r²SCAN+rVV10 run on InGaP₂ (100) [zincblende (110)]/AgInS₂ (110) finished: work of separation = 1.47 J m⁻², shortest cross-interface distance d_min = 2.32 Å, potential energy step across the interfacial dipole layer = -0.07 eV
HSE06 with spin–orbit coupling run on Al₀.₉₃₇₅In₀.₀₆₂₅Sb/In₀.₅Ga₀.₅As₀.₄₃₇₅Sb₀.₅₆₂₅ heterojunction, pseudomorphic on GaSb(001) finished: CBO (second layer relative to the first layer) = -0.928 eV, VBO (first layer relative to the second layer) = -0.170 eV, calculated energy gap of the first layer = 1.402 eV, calculated energy gap of the second layer = 0.305 eV
r²SCAN+rVV10 run on Pm-3m HoRh(110) on I41/amd YSi2(001) finished: work of separation = 2.60 J m⁻², shortest film–substrate distance = 2.28 Å, Φ(film) − Φ(substrate) = -0.70 eV
r²SCAN+rVV10 run on Rb₂S (110)/ZnSe (110) finished: work of separation = 0.69 J m⁻², shortest film–substrate distance = 2.26 Å, dipole potential step across the interface = -2.53 eV